When a Ga atom (with a share of the trapped electrons; neighbours O at 1.86, 1.87 and 1.92 Å; nearest metal Ga at 2.44 Å; 1.45 Å from the defect) at an O vacancy (charge 0; the missing O was bonded to 2 Ga and 1 Zn; nearest metals Ga at 1.5 Å, Ga at 1.6 Å, Zn at 1.9 Å, Zn at 3.1 Å and Ga at 3.7 Å) in amorphous InGaZnO4 of low density (5.24 g/cm³) is calculated with r2SCAN meta-GGA (remark: a learned potential made the glass), the change in s-orbital occupation in the atomic sphere relative to the same atom in the defect-free structure is 0.07.
We ran PBEsol ΔSCF on r2SCAN+rVV10 geometries on an N atom (bonded to 4 Mo of the surface) of reacted NF3 (split into N (on Mo) and 3 × F (on Mo)) on clean Mo(110) (0.89 nm⁻² coverage) (remark: its lab check passed, but had no case like this; other products may be lower) and found that its Fermi-referenced N 1s XPS binding energy calibrated to a single measured peak is 396.92 eV.
When W(CO)6 adsorbed on a full inhibitor layer of (dimethylamino)trimethylsilane (bound by SiMe3(NMe2) + H* → SiC3H9* + C2H7N; 2.8 per nm²) on amorphous SiO2 with 4.1 OH per nm² (1.45 nm² cell) is calculated with HSE06-D3(BJ)//r2SCAN+rVV10 (remark: not checked against measurements; one patch of a glass that a learned potential made; the slab has a lower form), the molecular adsorption energy (negative if bound) is -0.64 eV.
We ran r2SCAN on r2SCAN+rVV10 geometries on an In atom (bonded to 3 C, and to O of the surface) of intact adsorbed InMe3 on bare monoclinic HfO2(-111) (coverage 0.76 per nm²) and found that its initial-state Bader charge of In (no core hole) is 1.36 e, its Bader charge of In with the core hole (hole charge included) is 1.73 e and its extra electrons in the adsorbate's Bader volumes with the core hole relative to the ground state (overestimate of charge transfer) is 0.18.
When CH<sub>2</sub>C(O)CHCC(CC)CC_ads on ruthenium (10-11) is calculated with optB88-vdW//rev-vdW-DF2 (remark: the same calculation in rev-vdW-DF2 missed its lab check), the formation energy (gas-phase references: CH<sub>4</sub>, H<sub>2</sub>O, H<sub>2</sub>) is 10.05 eV.
We ran ωB97X-D3(BJ) on gaseous Si(O)Me⁺ (singlet, cation of: methyloxosilicon) and found that its stockholder (Hirshfeld) charge on Si is 0.98 e, its stockholder (Hirshfeld) charge on O is -0.28 e and its Hirshfeld charge on the CH₃ ligand is 0.30 e.
When the protolytic elimination of HF from IrF<sub>6</sub> + HI to form IrF<sub>5</sub>I in the gas phase is calculated with ωB97M-V//ωB97X-D3(BJ) (remark: this method missed its lab check on activation energies; strong spin-orbit coupling is left out), the transition-state enthalpy at 298 K (relative to the separated reactants, quartet path, step 2 of 2) is -24.0 kJ/mol.
We ran r2SCAN+rVV10 on a bilayer of GaSe-type Ga2SSe (Se-Ga-Ga-S from the bottom) on H-MoTe2 with its upper layer shifted 5/6 of the cell's long diagonal from AbA AbbA stacking (sites lettered from the bottom, anions in capitals, strained to a common lattice, AbA BccB is at 1/3) (remark: not checked against measurements) and found that its energy relative to AbA BccB stacking is 45.58 meV per unit cell, its interlayer distance between facing atomic planes is 3.826 Å and its electrostatic potential difference (vacuum above minus vacuum below) is -180.7 mV.
When the gas-phase EI fragmentation pathway SiCl(OSiH<sub>3</sub>) + e⁻ → [SiCl]⁺ + SiH<sub>3</sub>O + 2e⁻ is calculated with B2GP-PLYP-D3(BJ)//ωB97X-D3(BJ) (remark: not checked against measurements), the 0 K thermochemical threshold energy is 12.80 eV.
When transition state 2 of the Ge(SiH<sub>3</sub>)(OH)<sub>2</sub>-SiH<sub>3</sub> + HF<sub>2</sub>⁻ reaction in aqueous solution (Ge–Si scission, cluster model of SiGe) (2 further explicit waters, etchant at 1 mol/L, associative path; at this point: Ge-Si breaks and 2 H transfers) is calculated with B3LYP-D4/C-PCM, the germanium–silicon separation along the bond to the leaving group is 3.513 Å and the imaginary frequency magnitude is 61 1/cm.
When CO elimination from gaseous Ru(CO)<sub>2</sub>(NH<sub>3</sub>)⁺ yielding Ru(CO)(NH<sub>3</sub>)⁺ is calculated with ωB97M-V//ωB97X-D3(BJ) (remark: not checked against measurements; unsure, as CCSD(T) disagrees; a ground state's spin is unsure), the energy of dissociation at 0 K is 1.82 eV.
We ran transition-state theory on ωB97M(2)//PBE0-D3(BJ) on the gas-phase reaction ZnH(SH) → Zn + H2S (remark: not checked against measurements) and found that its log10 of the high-pressure-limit rate constant in s⁻¹ at 200 °C is -18.4, its log10 of the high-pressure-limit rate constant in s⁻¹ at 300 °C is -12.7 and its log10 of the high-pressure-limit rate constant in s⁻¹ at 400 °C is -8.8.
We ran PBE0-D3(BJ) on the gas-phase reaction Si(OEt)4 + HF → SiF(OEt)3 + EtOH (remark: not checked against measurements; the barrier from the reactants' complex may be much higher) and found that its H<sub>TS</sub> − ΣH(separated reactants) at 298 K, one step is 48.9 kJ mol⁻¹ and its activation entropy at 298 K and 1 bar for a single step, relative to separated reactants is -149 J/(mol K).
We ran r2SCAN+rVV10 on Cl-passivated Si(111) slab, one Cl per top Si atom, with 1.7 Cl per square nanometre adsorbed on it (1.15 nm² supercell) (remark: a rebuilt layer, which a real surface needn't reach; from a provisional projection) and found that its ICOHP_avg before modification (unbroken backbonds to Si neighbors, lifted surface Si coordinated to 1 added Cl) is -5.52 eV and its avg. ICOHP, intact back bonds to Si (modified surface, lifted surface Si bonded to 1 added Cl) is -5.15 eV.
We ran PBE0-D3(BJ)//ωB97X-D3(BJ) on the gas-phase dissociative electron attachment e⁻ + Si(OH)2(OMe)2 → Si(OH)2(OMe) + OCH3⁻ (remark: not checked against measurements) and found that its 0 K thermochemical threshold energy is 3.63 eV.
We ran CCSD(T)//ωB97X-D3(BJ) on the vapor-phase elimination of atomic H from GeHFCl<sub>2</sub> to give GeFCl<sub>2</sub> (remark: not checked against measurements) and found that its bond strength (BDE, 0 K) is 3.50 eV.
We ran transition-state theory on HSE06-D3(BJ)//r2SCAN+rVV10 on the etch step (*N)3SiF + HF(g) + NH3(g) → (*N)2SiF2 + *NH + NH3(g) (HF breaking the Si-N back bond, with NH3 as the proton's relay) on non-crystalline Si<sub>3</sub>N<sub>4</sub> with surface concentrations [NH<sub>2</sub>] = 4.3 nm⁻² and [NH] = 4.3 nm⁻² (Si site with initial bond lengths Si-F 1.60 Å and Si-N 1.73, 1.76, 1.78 Å, breaking the 1.73 Å bond, 1.16 nm² cell) (remark: r2SCAN+rVV10 missed its lab check on barriers; a higher saddle may lie on the way; its edge-sharing tetrahedra may be unusually reactive; one patch of a glass that a learned potential made; one site of one small amorphous model; other bonds change too; the surface is metastable, as it has a lower form) and found that its base-10 logarithm of the first-order rate constant in s⁻¹ for reaction of the adsorbed reactant at 25 °C is -11.2, its base-10 logarithm of the first-order rate constant in s⁻¹ for reaction of the adsorbed reactant at 250 °C is -1.2 and its base-10 logarithm of the first-order rate constant in s⁻¹ for reaction of the adsorbed reactant at 600 °C is 4.1.
We ran PBEsol (partly with r2SCAN force constants) + T-matrix and Boltzmann transport on Na on B's site in BN in F-43m (charge -2, no free-carrier scattering, 1e20 defects/cm³) (remark: the same calculation in r2SCAN missed its lab check on dopants that give free carriers; the defect's scattering is probably a little low) and found that its mean phonon relaxation rate due to defect scattering at 3 THz is 0.51 ns⁻¹, its mean phonon relaxation rate due to defect scattering at 4 THz is 2.1 ns⁻¹, its mean phonon relaxation rate due to defect scattering at 6 THz is 40 ns⁻¹, its mean phonon relaxation rate due to defect scattering at 8 THz is 510 ns⁻¹, its mean phonon relaxation rate due to defect scattering at 12 THz is 100 ns⁻¹ and its mean phonon relaxation rate due to defect scattering at 16 THz is 120 ns⁻¹.
When the reaction of HF with Si(NH<sub>2</sub>)<sub>3</sub>–NHSi(CH<sub>3</sub>)<sub>3</sub> (model compound for SiCN) that cleaves the Si–N linkage in aqueous solution (3 added explicit waters, c(etchant) = 1 mol/L, along the associative path) is calculated with r2SCAN-D4/SMD//B3LYP-D4 (remark: this method missed its lab check; the change with temperature is unreliable; probably overstates the barrier, as another protonated group would leave first; ωB97M-V's Si-N barriers are far below those from measured etch rates), the per-bond log10 TST rate (rate in s⁻¹) for 1 M etchant at T = 80 °C is 6.2.
When the first transition state in the aqueous cleavage of the Sc-O bond of Sc(OH)2(H2O)-OSc(OH)2(H2O) (a cluster model of Sc2O3) by H2O2 (keeping its O-O bond) (3 further explicit waters, etchant at 1 mol/L, a path on which the metal first binds the new group; at this point: Sc-O forms) is calculated with B3LYP-D4/C-PCM, the scandium–oxygen separation along the bond to the leaving group is 2.096 Å, the imaginary frequency magnitude is 103 1/cm, the bond-forming Sc–O distance is 3.255 Å and the ∠(forming bond, bond to LG) is 76 degrees.
When perovskite BaTiO<sub>3</sub> with 3 Ti replaced by Zr in a supercell of 8 formula units (one quasi-random cell, stress-free, space group Cm, pseudocubic axes a ≤ b ≤ c, single domain at 0 K and fixed strain) is calculated with DFT (PBEsol) (remark: the same calculation in r2SCAN+rVV10 missed its lab check; the cell is polar, so this may be a frozen ferroelectric's response), the average static dielectric constant is 54.3, the static dielectric constant along a is 60.1, the static relative permittivity along the b axis is 51.4 and the total (ionic + electronic) dielectric constant in the c direction is 51.4.
When a free-standing ZrO<sub>2</sub> slab (parent phase: monoclinic P21/c, orientation: (-111), cation layers: 5) (with 1 × (3 O → 2 N) substitution on each surface per 44 Å² cell) is calculated with r2SCAN+rVV10 (remark: not checked against measurements), the average bond length d<sub>avg</sub> in cation layer 1 from the surface (mean of both sides of the slab) is 2.131 Å, the average bond length d<sub>avg</sub> in cation layer 2 from the surface (mean of both sides of the slab) is 2.149 Å and the average bond length d<sub>avg</sub> in cation layer 3 from the surface (mean of both sides of the slab) is 2.141 Å.
We ran r2SCAN meta-GGA on the boron-containing Σ = 3 (111)[1-10] symmetrical tilt (coherent twin) boundary in face-centred cubic Ir (solute in interstitial positions, 1.3 per nm² of boundary area) (remark: the solute's site lies off the boundary plane) and found that its d<sub>min</sub>(B-Ir) is 2.05 Å, its QTAIM (Bader) atomic charge of the B solute is 0.39 e and its expansion normal to the boundary relative to the clean boundary is 0.06 Å.
When an O vacancy near the interface of SiO2 on Si(001) under 1.5% biaxial compression (0.3 Å into the Si from interface 1, at a site bonded to 2 Si) is calculated with HSE06 hybrid DFT (remark: one site in one model; shallow levels aren't counted), the equilibrium charge state for any Fermi level position in the Si gap is 0.00 e.
We ran RPBE//rev-vdW-DF2 on the reaction MoI2* → MoI* + I* on Si-terminated Mo3Si(110) (remark: this method puts whole depositions too far uphill) and found that its reaction energy E<sub>rxn</sub>, non-interacting separate adsorbates is 0.22 eV.
We ran r2SCAN+rVV10 on an adsorbed zinc cluster of 4 atoms on clean α-Al<sub>2</sub>O<sub>3</sub>(0001) (lowest-energy 2D structure, lying flat) (remark: the flat form isn't level) and found that its r<sub>min</sub>(Zn-Zn) within the cluster is 2.44 Å, its distance to the nearest surface O atom is 2.10 Å, its net atomic charge summed over the cluster, Bader method is 0.19 e, its sum of the Hirshfeld spin moments of the cluster atoms is 0.0 μ_B and its adhesion energy of the cluster to the support, without cluster relaxation energy (positive = attractive) is 2.89 eV.
We ran rev-vdW-DF2 on the reaction Ta(CH3O)3(NH)* → Ta(CH3O)3* + NH* on N-terminated ε-TaN(10-11) (remark: this method puts whole depositions too far uphill) and found that its reaction energy E<sub>rxn</sub>, non-interacting separate adsorbates is 0.00 eV.
We ran HSE06 on r2SCAN+rVV10 geometries on P42/nmc Hf<sub>0.5</sub>Zr<sub>0.5</sub>O<sub>2</sub> containing 1.56% uncompensated V_O per O site (zero pressure, one Hf<sub>16</sub>Zr<sub>16</sub>O<sub>63</sub> SQS) (remark: the same calculation in r2SCAN+rVV10 missed its lab check) and found that its total energy relative to the ferroelectric orthorhombic phase (Pca21) is 51.2 meV per formula unit.
When Ti substituting for Si at the asymmetric 82° grain boundary (-1 3 -2)/(-1 0 1) in C54 TiSi2 (lowest arrangement found, 9.93 antisite atoms per nm², with a the shortest axis and c the longest) is calculated with r2SCAN + Landauer transport (remark: this method missed its lab check on pure metals' clean boundaries; includes any change in the boundary's own structure; a lower structure may exist; may depend on the cell's size), the change in specific resistance relative to the clean grain boundary is 1.35 fΩ m².
We ran r2SCAN-D4//ωB97X-D3(BJ) on gaseous Rh(PH3)⁻ (triplet, anion of: (phosphine)rhodium) (remark: the singlet is spin-contaminated, so the true gap is probably about twice this; a ground state's spin is unsure; more diffuse functions might bind the anion more) and found that its triplet-to-singlet electronic energy change is -0.13 eV.
We ran r2SCAN+rVV10 on tris(N,N'-diisopropylformamidinato)yttrium adsorbed on bare Cu(111) (associative (non-dissociative) adsorption at 0.67 nm⁻²) (remark: this method missed its lab check) and found that its adsorption energy (negative if bound) is -1.77 eV.
When the surface reaction CH<sub>2</sub>NC(CH<sub>3</sub>)NC_ads → CHNC(CH<sub>3</sub>)NC_ads + H_ads on CoSi(100), Co/Si termination is calculated with harmonic transition-state theory on r2SCAN+rVV10//rev-vdW-DF2 (remark: the same calculation in rev-vdW-DF2 missed its lab check on barriers; the slab's lower magnetic state isn't used), the base-10 logarithm of the forward reaction rate constant in s⁻¹ at 200 °C is 5.4, the base-10 logarithm of the forward reaction rate constant in s⁻¹ at 300 °C is 6.7, the base-10 logarithm of the forward reaction rate constant in s⁻¹ at 400 °C is 7.6 and the log10 of the backward rate constant in site⁻¹ s⁻¹ at 300 °C and unit coverages is 8.7.